Calculated properties

We ran r²SCAN on Ra2YBiO6 (No. 12) and found that its formation energy is -2.62 eV/atom.
When GaAsSiO (No. 129) (at the lattice parameters of CrAsSiO) is calculated with r²SCAN (remark: without LO-TO splitting), the highest zone-center phonon frequency is 336 cm-1.
We ran r²SCAN on Li2ZnIn2Se4S (Cm) and found that its bulk modulus is 41 GPa.
We ran r²SCAN on LuSi2TaO8 (No. 119) (remark: without LO-TO splitting) and found that its highest zone-center phonon frequency is 1072 cm-1.
We ran MS-B86bl on In2GaAlN4 (No. 111) and found that its volume is 13.3 Å³/atom.
We ran r²SCAN on wurtzite beryllium telluride (No. 186) and found that its lowest optical phonon at the zone centre (negative if imaginary) is 69.94 cm⁻¹, its mean lattice thermal conductivity at 300 K is 61.86 W/(m K), its lattice thermal conductivity across the c axis at 300 K is 62.37 W/(m K), its lattice thermal conductivity along the c axis at 300 K is 60.84 W/(m K) and its mean lattice thermal conductivity at 300 K with a single isotope of each element is 122.7 W/(m K).
We ran HSE on CsNaIn2Br4 (P2/m) and found that its volume is 38.7 Å³/atom.
When InZr3 (No. 139) is calculated with HSE, the calculated band gap is 0.00 eV.
We ran HSE on SnSe2O6 (No. 14) (under biaxial strain of +2.4% in the (100) plane) and found that its calculated smallest direct gap is 5.161 eV, its energy relative to the unstrained cell is 2.174 meV/atom and its mean in-plane stress, positive in tension is 0.927 GPa.
When ScAgZnAl (No. 216) (under biaxial strain of +2% in the (001) plane) is calculated with GGA-PBEsol, the lowest optical phonon at the zone centre (negative if imaginary) is 118.2 cm⁻¹.
We ran GGA-PBEsol on KYS2 (P-3m1) (remark: doubtful: it relaxed to a cell whose proportions differ from the given one's by over 8%) and found that its mean electronic relative permittivity is 4.923, its long-wavelength refractive index (mean over directions) is 2.219 and its birefringence (extraordinary less ordinary index) is -0.284.
When TiVMo2O6 (R3) is calculated with WC (remark: doubtful), the net magnetic moment is 0.10 μB/atom.
When Ge2Si (No. 141) is calculated with r²SCAN, the volume is 21.8 Å³/atom.
We ran HSE on CaReF6 (No. 148) (under biaxial strain of +2% in the (11-20) plane) and found that its calculated band gap is 4.02 eV.
We ran GGA-PBEsol on Mn3PtAs (P-4m2) and found that its lattice constant a is 3.925 Å, its lattice constant c is 5.706 Å, its density is 8.214 g/cm³ and its mean distance to the nearest neighbour is 2.413 Å.
When Hg4Se3S (No. 38) (at 3 gigapascals) is calculated with r²SCAN, the longest distance from S to its first shell of neighbours is 2.598 Å and the change in volume is -5.743 %.
When Ti3MoN2 (No. 44) is calculated with PET-OMat-S (machine-learned potential), the formation energy is -1.10 eV/atom.
When TiO2 (titanium dioxide) (No. 33) (under uniaxial strain of -2% in the [010] direction) is calculated with GGA-PBEsol, the lattice constant a is 5.944 Å, the lattice constant b is 8.167 Å, the lattice constant c is 5.944 Å, the density is 1.839 g/cm³, the mean distance to the nearest neighbour is 1.803 Å and the shortest distance from O to its first shell of neighbours is 1.803 Å. In the lab, unstrained TiO2 (rutile, P42/mnm) shows a density of 4.17 g/cm³.
When ZrSi2C3 (No. 44) (under uniaxial strain of +3% in the [010] direction, other dimensions fixed) is calculated with r²SCAN, the lowest optical phonon at the zone centre (negative if imaginary) is 177.8 cm⁻¹.
When Cd4ZnGa (No. 123) is calculated with r²SCAN, the formation energy is 0.09 eV/atom.
When Be4S3O (P-43m) is calculated with N12-SX, the volume is 12.1 Å³/atom.
We ran GGA-PBEsol on Ag2B2SeTe3 (No. 5) (under biaxial strain of +3% in the (001) plane, other dimensions fixed) (remark: doubtful) and found that its static dielectric constant is 13.1.
When Ta2W3Mn (No. 166) is calculated with GGA-PBEsol, the elastic constant C13 is 184.7 GPa, the elastic constant C33 is 361.4 GPa, the elastic constant C44 is 65.24 GPa, the largest spin moment on one atom is 0.950 μB, the Poisson's ratio (Hill average) is 0.355 and the longitudinal speed of sound in a polycrystal is 4.712 km/s.
We ran PET-MAD-S 1.6 (machine-learned potential) on ScGaCu2O4 (No. 187) ((2+2) SL) and found that its bulk modulus is 156 GPa.
We ran HSE on CuNiO2 (No. 12) (under biaxial strain of +1% in the (001) plane, other dimensions fixed) (remark: doubtful) and found that its net magnetic moment is 0.25 μB/atom.
We ran BEEF-vdW on Pd2AgCu3 (No. 123) and found that its formation energy is -0.08 eV/atom.
We ran HSE on CdMgSSe (No. 8) and found that its lowest optical phonon at the zone centre (negative if imaginary) is 40.70 cm⁻¹.
When InGa3Sb3As (No. 25) (under uniaxial strain of +1.5% in the [100] direction) is calculated with GGA-PBEsol, the lowest optical phonon at the zone centre (negative if imaginary) is 38.67 cm⁻¹.
We ran r²SCAN on CaMg3C8 (No. 71) and found that its mean electronic relative permittivity is 3.778 and its long-wavelength refractive index (mean over directions) is 1.944.
When zinc-blende GaBi (F-43m) is calculated with PET-MAD-S 1.6 (machine-learned potential), the highest zone-centre vibration of the computed cell is 187.6 cm⁻¹.
We ran r²SCAN on RuN2 (Pnnm) (+4.5% uniaxial strain along [001], other dimensions held) (remark: doubtful: the average over energy may be far from the value at the Fermi level itself, and can even change the other way) and found that its density of states within about 0.2 eV of the Fermi level is 0.405 states/eV per atom.
When Mn2Rh2BiSb (P-4m2) is calculated with HSE03, the volume is 19.9 Å³/atom.